First-principles data

| crystal | symmetry | case | theory | remark | result |
|---|---|---|---|---|---|
| InLaO | P4/nmm, no. 129 | - | DFT-PBEsol | doubtful | electronic DOS in a window of about ±0.2 eV centered on the Fermi energy 0.481 states/eV per atom |
| Pd$_{8}$V | I4/mmm, no. 139 | Au$_{Pd}$ center (next to 10 Pd and 2 V), 1 out of 24 | DFT-HSE06 | - | ΔE$_{sub}$ 0.0 eV |
| Cu$_{3}$Au$_{2}$Pt | C2/m, no. 12 | neutral O$_{i}$ center, periodic cell with 36 atoms | SOGGA | - | electronic DOS in a window of about ±0.4 eV centered on the Fermi energy 0.364 states/eV per atom |
| CsBr$_{2}$(110) slab | I4/mmm, no. 139 | thickness t = 13.8 Å | DFT-r2SCAN | - | calculated E$_{g}$ (direct) 2.201 eV |
| Cu$_{5}$Mo | R$\bar{3}$c, no. 167 | neutral V$_{Cu}$ center (next to 9 Cu and 3 Mo), periodic cell with 36 atoms | DFT-r2SCAN | - | average outward relaxation of the first-neighbor shell around the defect -0.026 Å; maximum host-atom displacement 0.164 Å |
| V7Mo2 | C2/m | (100) surface, 13.5 Å film | r2SCAN+D3(BJ)-ATM | - | work function Φ 3.8 eV |
| Co$_{2}$La$_{2}$Si | R$\bar{3}$m, no. 166 | Al$_{Co}$ center, 1 out of 14 | vdW-DF3-opt1 | - | electronic DOS in a window of about ±0.4 eV centered on the Fermi energy 1.026 states/eV per atom |
| RuMn3S6 | R-3 | neutral Mn vacancy (site 1 of 2), 30-atom cell, from the pure elements | DFT-r2SCAN | not the ground state; doubtful | defect formation energy 3.0 eV |